Simulation summary

At the RPBE//r2SCAN+rVV10 level, the etch step (*Si)Si(OH)3 + OH(g) → *Si• + Si(OH)4(g) (OH• breaking the last Si-Si back bond; once the site has reacted with 2 H2O) on Si(100)-(2×1), with one H on each dimer atom (1.18 nm² cell) (remark: not checked against measurements) shows a reaction energy (from the separated reactants to the separated products) of -3.74 eV.
At the DD-r2SCAN level, F on O's site next to a vacancy of Al in theta-Al2O3 in C2/m (in its lowest form at each charge) (remark: not checked against measurements) shows a relaxation volume (charge -1, Fermi level at the valence band top) of -3.4 Å³ and a relaxation volume (charge -1, Fermi level at the conduction band bottom) of -10.7 Å³.
According to r2SCAN+rVV10, the reaction Hf(NMe2)4 → C8H23HfN4* + H* (by C-H scission; Hf(NMe2)4 = tetrakis(dimethylamido)hafnium) at a full inhibitor layer of acetic acid (bound by AcOH → C2H3O2* + ½ H2; 6.8 per nm²) on bare Co(0001) (1.47 nm² cell) (remark: the inhibitors move aside, over an unknown barrier) has a reacting C-H distance at the transition state of 1.72 Å, a reacting H-Co distance at the transition state of 2.03 Å and a reacting C-Co distance at the transition state of 3.07 Å.
At the transition-state theory on PBE0-D3(BJ) level, the gas-phase reaction HfCp2(OiPr)2 → HfCp2(OH)(OiPr) + propene (remark: not checked against measurements) shows a log10 of the high-pressure rate constant in s⁻¹ (200 °C) of -14.9, a log10 of the high-pressure rate constant in s⁻¹ (300 °C) of -9.8 and a log10 of the high-pressure rate constant in s⁻¹ (400 °C) of -6.2.